First-principles data

ZrWSn₂S₄ in P6̄m2, no. 187
functional: DFT-LDA
D(E) averaged from about 0.2 eV below to about 0.2 eV above EF: 0.302 states/eV per atom

KSb₂ in Fd3̄m, no. 227, lattice fixed to that of KBi₂
functional: WC
remark: doubtful
D(E) averaged from about 0.2 eV below to about 0.2 eV above EF: 0.825 states/eV per atom

Si₃C in P4̄m2, no. 115, (001) in-plane biaxial strain of +1.2%
functional: GFN1-xTB (tight binding)
D(E) averaged from about 0.2 eV below to about 0.2 eV above EF: 0.130 states/eV per atom
E(ε) − E(0): 2.727 meV per atom
mean in-plane stress σ∥ (positive = tensile): 2.348 GPa

CoPt in Pm3̄m, no. 221, pressure: 6 GPa
functional: DFT (PBE)
D(E) averaged from about 0.2 eV below to about 0.2 eV above EF: 1.615 states/eV per atom
average band velocity magnitude at EF: 2.431 10⁵ m/s
spin polarisation near the Fermi level: -79.92 %
maximum local spin moment: 1.894 μB
expt.: CoPt (CuAuI type, P4/mmm) at ambient pressure: ordered moment = 1.6 μB (for Co, atomically ordered)

PtCuAsS2 in Cmc21, -1.2% uniaxial strain along [010]
functional: optB88-vdW
remark: doubtful
D(E) averaged from about 0.2 eV below to about 0.2 eV above EF: 0.087 states/eV per atom

OsTcO₆ in P4/mmm, no. 123
functional: RPBE
D(E) averaged from about 0.2 eV below to about 0.2 eV above EF: 0.315 states/eV per atom

Fe₄CoPtNi₂ in P4/mmm, no. 123
functional: PW91
D(E) averaged from about 0.2 eV below to about 0.2 eV above EF: 1.089 states/eV per atom
spin polarisation near the Fermi level: -74.52 %
maximum local spin moment: 2.805 μB

PdAu₃Sn in P3m1, no. 156, (0001) in-plane biaxial strain of -0.75%
functional: DFT (PBE)
D(E) averaged from about 0.2 eV below to about 0.2 eV above EF: 0.438 states/eV per atom
E(ε) − E(0): 1.024 meV per atom
mean in-plane stress σ∥ (positive = tensile): -1.004 GPa

Pb₂NbSnO₆ in P4/mmm, no. 123
functional: DFT (PBEsol)
D(E) averaged from about 0.2 eV below to about 0.2 eV above EF: 0.301 states/eV per atom

Ca₂TiReO₆ in Fm3̄m, no. 225
functional: r2SCAN meta-GGA
D(E) averaged from about 0.2 eV below to about 0.2 eV above EF: 0.405 states/eV per atom

PtAgCuAl in Pmmm, no. 47
functional: DFT-LDA
D(E) averaged from about 0.2 eV below to about 0.2 eV above EF: 0.365 states/eV per atom
average band velocity magnitude at EF: 7.030 10⁵ m/s

TaNbAsP in Imm2, no. 44
functional: r2SCAN meta-GGA
D(E) averaged from about 0.2 eV below to about 0.2 eV above EF: 0.152 states/eV per atom
average band velocity magnitude at EF: 3.380 10⁵ m/s